| Formula | Case | Method | Remark | Initial mean ICOHP of intact W–W backbonds, surface W later bonded to 1 added H [eV] | Average back-bond ICOHP to W after surface modification (unbroken bonds, surface W with 1 added H) [eV] |
|---|---|---|---|---|---|
| W(110) surface carrying 4.7 adsorbed hydrogen atoms per nm², with no termination before adsorption | in-plane supercell area: 0.85 nm2 | r²SCAN+rVV10 | from a provisional projection | -2.60 | -2.52 |